| Compound | Symmetry | Case | Functional | Remark | Result |
|---|---|---|---|---|---|
| triclinic ErMoO4Br | P-1, No. 2 | - | r²SCAN | 4f moments left out | magnetic moment 0.00 μ_B/atom |
| rhombohedral CrP2Se6 | R3, No. 146 | (0001)-oriented surface | r2SCAN+rVV10 | - | γ_surf 0.14 J/m^2 |
| cubic magnesium hafnium nitride (MgHf3N4) | Pm-3m, No. 221 | compare: mixture | RPBE against the same mixture relaxed again | - | energy above the competing-phase mixture (RPBE) -18 meV per atom |
| cubic cerium ruthenium antimonide (CeRu4Sb12) | Im-3, No. 204 | (100)-oriented surface | PBEsol | may be polar | γ_surf 1.03 J/m^2 |
| hexagonal lithium yttrium germanide (LiYGe) | P-62m, No. 189 | - | r²SCAN | - | calculated band gap 0.00 eV |
| VS2Cl2 | P-1 | - | r2SCAN+D4 | - | energy per unit area required to peel a layer from the bulk 12.2 meV/Å^2 |
| rhombohedral zinc indium tin oxide (ZnIn2SnO6) | R3, No. 146 | - | r²SCAN | - | ε_∞ (r2SCAN) 4.35 |
| monoclinic titanium(IV) carbonate | P2_1/c, No. 14 | - | r2SCANh | - | formation energy -1.99 eV atom⁻¹ |
| Sr2La2CoFeO8 | Amm2 | - | r²SCAN | - | B_0 154 GPa |
| monoclinic CuAlOSe | P2_1/c, No. 14 | Vac_Cu× center, Cu-rich limit | r²SCAN | - | formation energy E_f 0.11 eV |
| Y6GaTe3Se2 | C2/m | (131) surface | r2SCAN+rVV10 | - | electron work function 3.09 eV |
| Al2BiAs | I-42d | - | r2SCAN+rVV10 | - | volume per atom 26.8 Å³ per atom |